Computed values

Q: What does r2SCAN+rVV10 give for Bi<sub>4</sub>NiPt (P2<sub>1</sub>/c)?
A: The occupation n_3d per Ni atom is 8.9, the normalized first moment of the occupied Ni 3d projected density of states about E<sub>F</sub> is -1.92 eV, the occupation n_5d per Pt atom is 9.0, the normalized first moment of the occupied Pt 5d projected density of states about E<sub>F</sub> is -3.45 eV, the occupation n_6s per Bi atom is 1.8 and the normalized first moment of the occupied Bi 6s projected density of states about E<sub>F</sub> is -10.94 eV.